Formula & Symmetry & System & Functional & Remark & Result \\
\hline
amorphous InZnO_x (In/Zn = 1/1) & - & mean spectrum of 8 random O atoms, quenched sample no. 7, free of defects, convolved with a 1 eV broadening function, energies calibrated on the observed peak of ZnO & r²SCAN with a full core hole & not checked against measurements; a learned potential made the glass & maximum cross-section σ_max of the 1st of 2 O K-edge absorption peaks 0.84 Mb; absolute height of the 2nd of 2 peaks in the oxygen K-edge absorption spectrum 0.78 Mb \\
α-cristobalite SiO2(101) with 4.9 Q3 silanols (single Si-OH) per nm² & - & reaction O-Mn(C5H5)* + HCOOH → O-Mn(O2CH)* + CpH (co-reactant's ligand exchange; following O-H* + MnCp2 → O-Mn(C5H5)* + CpH; the grafted Mn is bonded to one O and one OH of the surface), 1.63 nm² surface cell & HSE06-D3(BJ)//r²SCAN+rVV10 & r2SCAN+rVV10 missed its lab check on barriers; the reference surface isn't in its lowest form; the reference surface relaxed to a lower form; the surface rearranged as it relaxed & energy barrier measured from the adsorbed state 0.47 eV; energy of the transition state above the separated reactants -0.50 eV; barrier for the back reaction of the adsorbed products 0.60 eV; ΔE‡_overall, largest rise from any state to a subsequent one, desorption step included 0.65 eV \\
α-Ga2O3 (R-3c) with Si/(Si+Ga) = 3.12% (1.3×10²¹ cm⁻³) & - & periodic dopants in charge state q = 0, undoped lattice parameters from r2SCAN, w/o SOC & HSE06 on r²SCAN geometries & not checked against measurements & cell volume times rms matrix element of the dopant potential between conduction states separated by 0.70 Å⁻¹ and lying 1.31 eV from the band edge 21 eV Å³ \\
Ge4SSe3 & P-1 & Ir-on-Ge substitution, at the 2i position of the ordered alloy, a site surrounded by 1 S and 2 Se atoms at 2.53 Å on average & G0W0@r²SCAN + r²SCAN+rVV10 relaxation energies & spin-orbit coupling matters here, and is left out; less sure for a partly filled d or f shell; a charge may not be stable; not converged with the cell's size; not checked against measurements & charge-state transition level (1+/0) referenced to the VBM 0.69 eV; charge-state transition level (0/1-) referenced to the VBM 0.80 eV; charge-state transition level (1-/2-) referenced to the VBM 1.24 eV; charge-state transition level (2-/3-) referenced to the VBM 1.26 eV \\
F diffusion into the Ir(111) surface & - & the most weakly bound atom of an adsorbed layer of 10.3 F atoms/nm² (6 per cell), with the others left on the surface, from its most stable site on the surface to that 2.15 to 4.3 Å deep & BEEF-vdW on rescaled rev-vdW-DF2 geometries & not checked against measurements; the saddle leads to a state with a displaced host atom & overall energy barrier without zero-point correction 6.02 eV \\
rearranged form of amorphous HfO2 with F, then modified (O replaced by 2 F: 1.7 per nm²) & - & recoil ejection of HfF from the surface, outward normal recoil of the entire HfF group, E = 16.27 eV (1 Hf-O + 6 Hf-F bonds to the substrate, Hf depth 1.76 Å from the topmost atom), 1.19 nm² lateral cell, 0 K, 1 trajectory, ejected fragment = kicked atoms + ligands carried along − any that split off & r²SCAN molecular dynamics & may be off, as the trajectory didn't conserve energy well; a learned potential made the glass & sphere-projected magnetic moment of the leaving fragment at 143.41 fs 0.00 μB; sphere-projected magnetic moment of the leaving fragment at 166.9 fs 0.00 μB; sphere-projected magnetic moment of the leaving fragment at 193.82 fs 0.00 μB \\
interstitial H near the interfaces of HfO2 over SiO2 on Si(001) & - & 2.8 Å on the a-SiO2 side of interface 3, the second one between SiO2 and HfO2, +1 state bonded to 1 O, -1 state bonded to 1 Hf & TASK & one site in one model; the same calculation in HSE06 missed its lab check & trap energy E_T − E_V for the +1/-1 transition, referenced to the Si valence band 0.17 eV \\
clean Si(111)-(2×2) adatom–rest-atom surface & - & Cl atom (in BCl2; bonded to B; one of 2 alike) of reacted BCl3 (split into BCl2 (on Si) and Cl (on Si)), coverage 0.65 × 10¹⁴ cm⁻² & r²SCAN+rVV10 & the real surface's full reconstruction is left out; other products may be lower & chlorine–boron bond length 1.75 Å; vertical position with respect to the top non-H surface atom prior to adsorption 1.9 Å \\
amorphous oxide with a metal composition of In:Ga:Zn = 3:2:1 & - & O atom (bonded to 3 In; 3.09 Å from the defect) at interstitial H (charge +1; as a hydroxyl; nearest metals Ga at 2.4 Å, In at 2.6 Å, Ga at 2.7 Å, Ga at 2.7 Å and In at 3.2 Å) & LAK on r²SCAN geometries & such values missed their lab check; a learned potential made the glass & C_Q(¹⁷O) 5.19 MHz \\
substitutional F on the O site in amorphous Ga-Zn-O (Ga:Zn = 1:5) & - & mean over 4 sites with 1 Ga + 2 Zn around the defect's anion & HSE06 & a learned potential made the glass; not checked against measurements; a lower hop is often missed; one hop doesn't show how mobile it is & minimum E_a for a single F hop (q = +1) 1.29 eV \\
amorphous oxide with a metal composition of In:Ga:Zn = 5:1:6 & - & Zn atom (bonded to 4 O at 1.97 to 2.03 Å), defect-free, melt-quenched sample 6 & LAK on r²SCAN geometries & such values missed their lab check; a learned potential made the glass & zinc-67 quadrupolar coupling C_Q -8.4 MHz \\
ruthenium metal & P63/mmc & Ar bound to a monovacancy, Ar with 12 Ru in its coordination shell, energy to create the vacancy included, uptake from Ar gas & r²SCAN+rVV10 on rescaled r²SCAN geometries & not checked against measurements & dissolution energy neglecting zero-point vibrations 8.80 eV; energy of dissolution (r2SCAN ZPVE included) 8.83 eV \\